SrRu2Ge2 (I4/mmm), (100) surface, 4.3 Å film by PET-OMat-S (machine-learned potential) -> specific surface energy 1.4 J/m^2
CaCo4LaP4 (#123), (101) face, 3.5 Å slab by r2SCAN+SOC -> specific surface energy 1.3 J/m^2
NiPt2 (#139), (001) face, 5.5 Å slab by r2SCAN -> specific surface energy 1.8 J/m^2
Ag3Cu2 (#129), (101) face, 11.2 Å slab by PBEsol -> specific surface energy 1.4 J/m^2
O4RbRe (#88), (001) face, 6.5 Å slab by SevenNet-0 (machine-learned potential) -> specific surface energy 0.1 J/m^2
CsBr2 (I4/mmm), (110) surface, 3.4 Å film by SevenNet-0+D3(BJ) (machine-learned potential) -> specific surface energy 0.1 J/m^2
Ga3RhSc4 (#123), (110) face, 11.6 Å slab by r2SCAN -> specific surface energy 1.3 J/m^2
WPt2 (Immm), (010) surface, 7.9 Å film by r2SCAN -> specific surface energy 3.1 J/m^2
Mg5PdCu4 (P4/mmm), (110) surface, 4.4 Å film by r2SCAN -> specific surface energy 1.0 J/m^2
Hf4GeC2P (P-6m2), (11-20) surface, 8.3 Å film by PET-OMat-S (machine-learned potential) -> specific surface energy 2.1 J/m^2
hcp Co (#194), (0001) face, 9.9 Å slab by PBEsol -> specific surface energy 2.5 J/m^2 [expt.: Co (β (HCP), P63/mmc): mean surface energy 2.1 J/m²]
Ni2P2Tb (#139), (100) face, 7.7 Å slab by PBEsol -> specific surface energy 1.8 J/m^2
AlB2-type B2Mo, (11-20) face, 7.5 Å slab by optB86b-vdW (remark: doubtful: it includes the strain energy of another functional's geometry) -> specific surface energy 2.7 J/m^2
FeLaP2Ru (#119), (100) face, 7.8 Å slab by r2SCAN -> specific surface energy 1.7 J/m^2
AuNiSn2 (#59), (100) face, 7.7 Å slab by HSE06 (remark: doubtful: it includes the strain energy of another functional's geometry) -> specific surface energy 0.7 J/m^2
ZnAs2 (P21/c), (001) surface, 7.8 Å film by r2SCAN -> specific surface energy 0.6 J/m^2
Br3FeTl (#62), (010) face, 5.7 Å slab by PBEsol -> specific surface energy 0.1 J/m^2
AsNa2Tl (#11), (010) face, 6.8 Å slab by PET-OMat-S (machine-learned potential) -> specific surface energy 0.3 J/m^2
Au3Bi2Mg8 (#65), (010) face, 14.6 Å slab by WC (remark: doubtful: it includes the strain energy of another functional's geometry) -> specific surface energy 0.7 J/m^2
CoCr (#51), (001) face, 17.2 Å slab by LDA (remark: doubtful: it includes the strain energy of another functional's geometry) -> specific surface energy 3.6 J/m^2
Bi3InTe6 (#36), (010) face, 7.6 Å slab by LDA (remark: doubtful: it includes the strain energy of another functional's geometry) -> specific surface energy 0.3 J/m^2
TaAgS2 (P63/mmc), (10-10) surface, 8.5 Å film by SevenNet-l3i5 (machine-learned potential) -> specific surface energy 0.9 J/m^2
CuGaGe (#216), (110) face, 6.1 Å slab by HISS+SOC (remark: doubtful: it includes the strain energy of another functional's geometry) -> specific surface energy 0.9 J/m^2
Cr3CAs (Cmcm), (110) surface, 5.6 Å film by HSE06 (remark: not the ground state; doubtful: it includes the strain energy of another functional's geometry) -> specific surface energy 1.3 J/m^2
AuCu2Y4Zn (#166), (10-10) face, 5.7 Å slab by r2SCAN -> specific surface energy 1.2 J/m^2
Hf3Te (#82), (110) face, 7.9 Å slab by PBEsol -> specific surface energy 1.3 J/m^2
Mg2STe (#160), (11-20) face, 6.4 Å slab by HISS+SOC (remark: doubtful: it includes the strain energy of another functional's geometry) -> specific surface energy 0.4 J/m^2
Cu4NiRh (#123), (110) face, 3.6 Å slab by MACE-MPA-0 (machine-learned potential) -> specific surface energy 1.6 J/m^2
BRh2 (#62), (010) face, 7.5 Å slab by r2SCAN -> specific surface energy 2.0 J/m^2
GeHoTi (#129), (001) face, 7.6 Å slab by PBEsol -> specific surface energy 0.7 J/m^2
O6PbRa2Te (#225), (110) face, 12.3 Å slab by r2SCAN (remark: doubtful: the cell isn't fully relaxed) -> specific surface energy 0.7 J/m^2
K2NiF4-type K2CoF4 (I4/mmm), (001) surface, 6.5 Å film by PBEsol -> specific surface energy 0.2 J/m^2